Computed values

compound & symmetry & system & theory & remark & result \\
\hline
low-cristobalite SiO$_2$ (101) facet terminated by single silanols at 4.9/nm² & - & O atom (in C9H24N3O3Zr; bonded to 2 O) of the adsorbed product of the step O-Zr(NEtMe)3* + O3 → O-Zr(NEtMe)2(NMeCHMe-OOOH)* (earlier: Zr(NEtMe)4 binds at O-H and loses NEtMe as HNEtMe), coverage 0.61 per nm² & HSE06 ΔSCF on r2SCAN+rVV10 geometries & its lab check passed, but had no case like this; the product may have lower forms; less sure, as electrons probably drifted into a level that the hole pulls down & core-level O 1s binding energy (from the vacuum level of the adsorbate-free surface, calibrated to one measured line) 540.68 eV; core-level O 1s binding-energy shift (relative to the substrate's own line) 2.73 eV \\
monoclinic zirconium(IV) oxide & - & point defect $\mathrm{Sr_{Zr}}$, net spin 1 μB at charge -1 and 0 μB at charge -2 & HSE06 & one charge is never the lowest (negative U); such energies were too low in their lab check & vertical emission energy if radiative (electron capture at charge -1) 2.54 eV \\
Cr at the Rh(111)/α-Al$_2$O$_3$(0001) coincidence interface with Al-terminated α-Al$_2$O$_3$ & - & one solute atom per 0.75 nm², matched at 3:1 surface cells, rotated by 30°, Al2O3 strained by -2.2% and -2.2% & PBEsol & the same calculation in r2SCAN missed its lab check; an idealized interface, with no sites tried inside the Al2O3; the cell's two interfaces act on each other across the thin layer & Rice-Wang change in the work of separation per solute atom (negative if embrittling) (solute on the Rh fracture surface) 0.00 eV \\
one N2 molecule on free-standing monolayer h-BN with a divacancy & - & in its physisorption well & HSE06-D3(BJ) on r2SCAN+rVV10 geometries & the molecule can also react with the sheet & calculated gap between the filled and empty levels at Γ (in a periodic sheet of 70 atoms) 3.51 eV \\
elementary step Ir(CH$_2$CHCH$_2$)(CO)$_3$* → Ir(CO)$_3$* + CH$_2$CHCH$_2$* over Ir(111) in the presence of 5.6 preadsorbed NH species per nm² & - & 1.61 nm² cell & rev-vdW-DF2 & this method missed its lab check on clean surfaces' barriers; the layer has a lower arrangement that the search missed; the barrier may be far too high, as the path may not begin at the reactant's lowest pose; the layer rearranges into a higher form than its reference, and a lower one may exist; the search may have missed a lower arrangement of the layer; the barrier may be far too high, as the top wasn't joined to the reactant; no saddle, as the path falls straight to the products & energy of the proposed path's top relative to the gas-phase reactant -1.87 eV \\
gaseous Ga(CH2tBu)Cl2 & - & name: dichloro(neopentyl)gallium & G0W0@ωB97X-D3(BJ)//ωB97X-D3(BJ) & not checked against measurements & binding energy of occupied level 20 (counted from the highest, with levels of like energy grouped) 27.2 eV; binding energy of occupied level 21 (counted from the highest, with levels of like energy grouped) 27.3 eV \\
InP & F-43m & recoiling In atom, bonded to 4 P, 144-atom cell at 0 K, kicked about 3° off [111], 3° from pointing at a bonded neighbour, on a line that passes 0.1 Å from the P atom 2.5 Å ahead, one trajectory after a recoil of 11.9 eV & r2SCAN molecular dynamics & - & kinetic energy of the struck atom (at 73.28 fs) 1.07 eV; kinetic energy of the struck atom (at 114.93 fs) 0.58 eV; kinetic energy of the struck atom (at 167.11 fs) 0.35 eV; kinetic energy of the struck atom (at 250.59 fs) 0.27 eV; kinetic energy of the struck atom (at 375.81 fs) 0.22 eV; kinetic energy of the struck atom (at 558.42 fs) 0.01 eV \\
thermal MoI$_4$/SiH$_3$CH$_3$ ALD of MoSi$_2$ on tetragonal MoSi$_2$(110) with Mo/Si termination & - & doses: 10 Pa for 2 s then 100 Pa for 10 s, with 5 s purges & a mean-field microkinetic model on RPBE//rev-vdW-DF2 (worse than guessing on published processes) & this model missed its lab check; growth from the precursor alone may be false; saturation is unsure, as dense layers rebuild the surface; unlimited, CVD-like growth from an endless supply of gas, with solid C favoured & net Mo growth per cycle (400 °C) 4.5 atoms/nm²; net Si growth per cycle (400 °C) 9.0 atoms/nm² \\
protonolysis reaction Sc(NH$_2$)Br$_2$(g) + NH$_3$(g) → Sc(NH$_2$)$_2$Br(g) + HBr(g) & - & - & collision-limit rate theory on ωB97M-V//ωB97X-D3(BJ) & this method missed its lab check on rates; no saddle was found, and the real rate may be far lower; the pair may be trapped as a complex & log10 of an upper bound on the rate constant in cm³ molecule⁻¹ s⁻¹ (100 °C, high-pressure limit) -24.1; log10 of an upper bound on the rate constant in cm³ molecule⁻¹ s⁻¹ (200 °C, high-pressure limit) -20.9; log10 of an upper bound on the rate constant in cm³ molecule⁻¹ s⁻¹ (300 °C, high-pressure limit) -18.7; log10 of an upper bound on the rate constant in cm³ molecule⁻¹ s⁻¹ (400 °C, high-pressure limit) -17.2 \\
α-AlF$_3$(01$\bar{1}$2) plus one AlF$_3$ unit & - & ligand transfer F* + Zn(CH3)2 → CH3* + ZnF(CH3), which hands CH3 to the added Al atom (originally bonded to 5 F), 1.92 nm² cell & HSE06-D3(BJ)//r2SCAN+rVV10 & not checked against measurements & energy of the most strongly bound state found (relative to the separated reactants) -1.70 eV; reaction energy (from the most strongly bound state found to the separated products) 2.33 eV \\
a Si vacancy near the interface of SiO2 on relaxed Si0.25Ge0.75(001) & - & 2.4 Å into the Si0.25Ge0.75 from interface 1, at a site bonded to 2 Ge + 2 Si & HSE06 & one site in one model & net spin moment (charge state -2) 0.00 μB; shortest distance across the vacancy, Si-Si (charge state -2) 2.35 Å \\
gas-phase dissociation In(dmae)⁺ → In + dmae⁺ (rearranged) & - & dmae: 2-dimethylaminoethoxo & ωB97M-V//ωB97X-D3(BJ) & not checked against measurements & dissociation energy at 0 K 0.88 eV \\
monoclinic HfO2 & P21/c & Rh on Hf's site, charge 0, spin 1/2, about C1 symmetry, nucleus: O with 3 Hf at 2.15 to 2.30 Å and 1 Rh at 2.17 Å, 2.17 Å from the atom with the most spin & HSE06 & - & isotropic ¹⁷O hyperfine coupling a -5.71 MHz; axial ¹⁷O hyperfine coupling b (A∥ = a + 2b) -2.36 MHz; quadrupole coupling eQVzz/h of ¹⁷O -3.74 MHz; field-gradient asymmetry η 0.21; net spin on the atom (in its Voronoi cell) 0.009 electrons; net s spin on the atom (in its PAW sphere) 0.001 electrons \\
a-In-Zn-O (cation ratio In:Zn = 1:1) & - & O atom (bonded to 2 In and 2 Zn at 2.01 to 2.36 Å), defect-free, quenched sample 5 & r2SCAN with semicore states & such values missed their lab check; a learned potential made the glass & quadrupole coupling C_Q of ¹⁷O 2.08 MHz \\
EtSH adsorbed on GaN(10-10), with one NH2 on each top Ga and one H on each top N & - & coverage 1.01 per nm², intact & rev-vdW-DF2//r2SCAN+rVV10 & not checked against measurements & adsorption energy (negative if bound) -0.44 eV \\
clean Mo(110) surface & - & band of the bend of CH bonded to two C and three Mo (mixed with the bend of CH bonded to two C and two Mo; bend of CH bonded to two C, Mo and Pt; the highest in wavenumber of 4 such; 4 modes per cell) at the reacting site after the step Pt(MeCp)Me3 → Pt(MeCp)Me2* + Me*, 1.1 nm² cell & r2SCAN+rVV10 & such values missed their lab check in r2SCAN+rVV10; other bonds also changed, which the equation doesn't show; the product may have lower forms & harmonic wavenumber of the band's lowest mode 1126 cm-1; harmonic wavenumber of the band's highest mode 1194 cm-1 \\